First-principles data

According to PBEsol+D3(BJ), NaLiO (Cmmm) (remark: doubtful: it includes the strain energy of another functional's geometry) has an enthalpy of mixing ΔH$_{mix}$ from the P42/mnm end members Li$_{2}$O and Na$_{2}$O of 34.54 meV/atom.
At the PET-OMat-S (machine-learned potential) level, GeSi$_{2}$ (P$\bar{3}$m1) (biaxially strained by -1.5% in the (0001) plane) shows an average volume per atom of 20.9 Å3/atom.
According to GGA-PBEsol, NbCu$_{2}$ (I4/mmm) has a bulk modulus B$_{0}$ of 175 GPa.
At the GGA-PBEsol level, HfIr2Cu (I4/mmm) shows a minimum optical phonon frequency ω$_{min}$ at the Γ point (imaginary modes negative) of 120.9 1/cm, a phonon-limited basal-plane resistivity at 300 K of 22.61 μΩ·cm, an e-ph resistivity at 300 K (I ∥ c) of 26.75 μΩ·cm, an electron-phonon coupling constant λ of 0.582 and an average distance an electron travels between collisions at 300 K of 4.679 nm.
According to LDA, VMoSe4 (P-6m2) has a minimum optical phonon frequency ω$_{min}$ at the Γ point (imaginary modes negative) of 27.32 1/cm.
According to MACE-MPA-0 (machine-learned potential), IrPd$_{3}$Cu$_{4}$ (P4/mmm) has a VRH shear modulus G of 40.93 GPa, an isotropic Young's modulus in the Voigt–Reuss–Hill (VRH) scheme of 112.5 GPa, a c$_{11}$ of 205.8 GPa, a c$_{12}$ of 96.48 GPa, a c$_{13}$ of 145.8 GPa and a c$_{33}$ of 154.0 GPa.
According to r²SCAN, ordered Al$_{0.8}$Ga$_{0.2}$N (Immm) (biaxially strained by -2.4% in the (001) plane) has a theoretical minimum direct band gap of 3.982 eV.
According to HSE03, InTiGa2 (P4/mmm) (remark: without LO-TO splitting) has a highest Γ-point phonon frequency of 220 1/cm.
According to LDA, hafnium trisulfide (HfS$_{3}$) (P2$_{1}$/m) has an average volume per atom of 19.1 Å3/atom.
According to r²SCAN, YAgAuIn (I-4m2) has a mean density of states in a window of roughly ±0.4 eV centred on E$_{F}$ of 0.353 states/eV per atom, a highest zone-center phonon frequency of the computed cell of 170.7 1/cm and an enthalpy of mixing ΔH$_{mix}$ from the Fm$\bar{3}$m end members YAg$_{2}$In and YAu$_{2}$In of -13.00 meV/atom.
At the GGA-PBEsol level, YInSe$_{2}$ (R3m) (remark: doubtful: the gap is so narrow that the bands may be inverted) shows a directionally averaged hole effective mass (harmonic mean) of 0.211 m0.
At the MACE-MPA-0 (machine-learned potential) level, CaZrTi$_{2}$O$_{7}$ (C2) shows an enthalpy of formation of -3.34 eV atom⁻¹. Experimentally, CaZrTi2O7 (zirconolite, C2/c) has a formation enthalpy of -3.4992 eV/atom (298.15 K, oxide melt solution calorimetry).
At the MS0 level, Li$_{5}$PS (P4/mmm) shows a theoretical VBM–CBM gap of 2.01 eV.
According to GGA-PBEsol, NiAuTe (P4/nmm) has an intrinsic resistivity at 300 K of 40.2 μΩ·cm.
According to HISS+SOC, BaSi2 (P63mc) has a mean density of states in a window of roughly ±0.2 eV centred on E$_{F}$ of 0.112 states/eV per atom.
At the HISS level, Cu2InGaSe3S (P1) shows a minimum optical phonon frequency ω$_{min}$ at the Γ point (imaginary modes negative) of 66.10 1/cm.